Calculated properties

Compound & Symmetry & System & Theory & Result \\
\hline
ScMoO2 & C2/c & - & r2SCAN+U & average volume per atom 14.0 A^3/atom \\
Ni4B3 & C2/c & - & RPBE & H adsorption energy (RPBE) -0.21 eV \\
Bi2O2Te & I4/mmm & V(O)^0 defect, O-rich limit & DFT (r2SCAN) & formation enthalpy 3.38 eV \\
NdRhGe2 & Cmcm & (131) surface & RPBE & O adsorption energy (RPBE) -0.79 eV; N adsorption energy (RPBE) -0.16 eV; nitrogen adsorption energy minus oxygen adsorption energy calculated with the RPBE functional 0.636 eV \\